| compound | space group | system | method | remark | result | measured |
|---|---|---|---|---|---|---|
| D022 tantalum trialuminide | - | - | DFT-PBEsol | without LO-TO splitting | highest phonon wavenumber at q = 0 (without LO–TO splitting) 360 cm-1 | - |
| LiBiTe2 | R-3m | - | DFT-r2SCAN | without LO-TO splitting | highest phonon wavenumber at q = 0 (without LO–TO splitting) 187 cm-1 | - |
| PdNiSi2 | P21/m | +1% biaxial strain in the (001) plane, other dimensions held | DFT-PBEsol | - | average nearest-neighbor distance 2.339 Å; minimum first-shell distance around Pd 2.441 Å; maximum first-shell bond length around palladium 2.849 Å | - |
| AlPN₂ | #187 | with the lattice vectors of AlBN₂ | vdW-DF-cx | - | calculated electronic band gap 0.00 eV | - |
| GeSi₃C₄ | #160 | P = 20 GPa | DFT-PBEsol | doubtful: the k-mesh, or the interpolation on it, may be too coarse | electronic density of states near the Fermi level (within about 0.2 eV) 0.109 states/eV per atom | - |
| HfSnO₄ | #115 | - | DFT-PBE | - | electron effective mass 0.30 m_0 | - |
| MnB₂ZrO₆ | #148 | - | MACE-MPA-0 (machine-learned potential) | - | bulk modulus B 139 GPa | - |
| HfMoO₅ | #6 | uniaxially strained by -4.5% along [100], zero transverse strain | DFT-PBE | - | uniaxial stress (tension positive) -10.24 GPa | - |
| calcite-type nickel carbonate | - | ferromagnetically ordered | r²SCAN+rVV10 | - | magnetization M 0.40 μB per atom | - |
| CuCo₂ | #12 | - | DFT-PBEsol | - | electronic density of states near the Fermi level (within about 0.2 eV) 0.900 states/eV per atom; spin polarization near the Fermi level -64.07 %; maximum local spin moment 1.558 μ_B | - |
| wurtzite indium antimonide | - | initial space group Cmc21 | PBE+D4 | - | calculated electronic band gap 0.00 eV | InSb (zincblende, F-43m): band gap 0.18 eV (298 K) |
| FeGa₂ | #123 | - | DFT-PBE | - | electronic density of states near the Fermi level (within about 0.2 eV) 0.738 states/eV per atom; average Fermi velocity 2.971 10⁵ m/s; spin polarization near the Fermi level -39.23 %; maximum local spin moment 1.943 μ_B | - |
| kieserite-type H₂CoSeO₅ | - | - | PBE+U | - | maximum local spin moment 2.721 μ_B | - |
| alpha-germanium telluride | #160 | ε_biax = -0.8% in the (112̄0) plane | DFT-PBEsol | - | calculated direct gap E_g,dir 0.478 eV | - |
| HfCoNiSi₂ | #119 | ε_biax = +2.4% in the (110) plane | DFT-PBEsol | - | strain along the (110) plane normal -1.790 % | - |
| Al₄Te₂SeS | #156 | with the lattice vectors of Ga₄Te₂SeS | PBE+D3(BJ) | - | average nearest-neighbor distance 2.521 Å; mean bond length between the Al site and its 4 nearest neighbours 2.542 Å | - |